crystal & space group & system & theory & result \\
\hline
orthorhombic iron nickel boride (FeNi7B4) & Cmm2 & - & AM05 & electronic density of states near the Fermi level (within about 0.4 eV) 0.707 states/eV per atom; degree of spin polarisation around EF -11.01 %; maximum site-projected spin moment 1.617 μB \\
cubic copper molybdenum oxide (Cu6MoO8) & Pm-3 & ε_[110] = -1.2%, uniaxial & optB88-vdW & electronic density of states near the Fermi level (within about 0.4 eV) 0.729 states/eV per atom \\